Calculated properties

formula & space group & system & method & remark & result & experiment \\
\hline
Re1 Ta1 Te4 & Pmma, No. 51 & - & DFT (LDA) & - & electron band mass 0.49 m0 & - \\
H2MnO2 & C2/m & -1% biaxial strain in the (001) plane & rev-vdW-DF2 & - & net magnetization 0.00 Bohr magnetons per atom & - \\
Ag3 Cu1 S8 Si2 Zn2 & P1, No. 1 & - & B1WC & - & theoretical minimum direct energy gap 2.427 eV & - \\
S3 V1 & Cmcm, No. 63 & - & HSE06+D3(BJ) & not the ground state; doubtful: a missing or small moment may come from starting with too little spin, or none & mean density of states in a window of roughly ±0.2 eV centred on EF 0.274 states/eV per atom & - \\
palmierite-type Ba₃Nb₂O₈ & - & +0.5% isotropic strain within the (0001) plane & DFT (r2SCAN) & - & electron band mass 0.45 m0 & - \\
Ca1 Cl6 Cs1 Sb1 & P312, No. 149 & (0001) in-plane biaxial strain of +1%, no out-of-plane cell relaxation & DD-r²SCANH & - & energy at which optical absorption first reaches 10 per micrometre 6.009 eV; R(589 nm) 6.316 %; real part of the complex refractive index at 589 nm 1.671; optical constant k at λ = 589 nm 0.000; real part of the complex refractive index at 193 nm 1.816; optical constant k at λ = 193 nm 1.979 & - \\
TiTa4Re5 & P4/mmm & - & DFT (LDA) & - & mean density of states in a window of roughly ±0.2 eV centred on EF 0.493 states/eV per atom & - \\
rock salt aluminium antimonide & - & - & DFT-PBEsol & - & E_f 0.03 eV atom⁻¹ & AlSb (cubic, F-43m): formation enthalpy = -50.2 kJ/mol (298 K) \\
C₂₂H₁₂Te₄ & P1̄, No. 2 & - & rev-vdW-DF2 & doubtful & electron band mass 2.78 m0 & - \\
Ba4Pd & Pm-3m & - & MS-B86bl & - & cell volume per atom 54.8 Å^3/atom & - \\
Hg1 Pb1 S2 & P3m1, No. 156 & - & DFT-PBEsol & - & cell volume per atom 26.0 Å^3/atom & - \\
Nb8 Ta1 Zr3 & R3m, No. 160 & - & r²SCAN+D3(BJ) & - & mean density of states in a window of roughly ±0.4 eV centred on EF 1.417 states/eV per atom & - \\